Sr2InTiS5 in #36 by r2SCAN and HSE06 → static dielectric constant ε_0 15
FeInF6 in #148 by r2SCAN+U and HSE06 → static dielectric constant ε_0 7